Simulation summary

When L12 Pd$_3$Fe(111) (film thickness 4.4 Å) is calculated with SevenNet-0 (machine-learned potential), the surface energy is 1.1 J/m2.
When Sn6Ge3Pb2Si [C2] is calculated with DFT (PBEsol) (remark: doubtful: it includes the strain energy of another functional's geometry), the formation energy is 0.1 eV/atom.
We ran rev-vdW-DF2 on a N atom occupying a S lattice site (site 1 of 2) in S1 Sn1 Te1 [P3m1] (substituted fraction x = 1/8) and found that its density of states within about 0.4 eV of the Fermi level is 0.376 states/eV per atom.
We ran r2SCAN+D3(BJ) on S4 Te1 Zn5(100) [I$\bar{4}$m2] (film thickness 3.9 Å) and found that its ionization energy is 5.1 eV.
We ran DFT (PBEsol) on Al1 As2 In4 P3(010) [Cm] (film thickness 8.3 Å) and found that its electron affinity is 4.0 eV.
When a (110)-oriented film of Nb-Rh compound NbRh (around 8 Å in thickness) is calculated with rSCAN, the computed band gap is 0.0 eV.
We ran DFT-LDA on a sheet of delta-GaSe [P63mc] (3 layers) and found that its electron affinity is 4.3 eV. Experiment gives GaSe (phase not stated) an electron affinity of 3.35 eV.
We ran WC on an In atom occupying a Si lattice site in hexagonal WSi$_2$ (substituted fraction x = 1/18) (remark: doubtful: it includes the strain energy of another functional's geometry) and found that its substitution energy is 2.1 eV.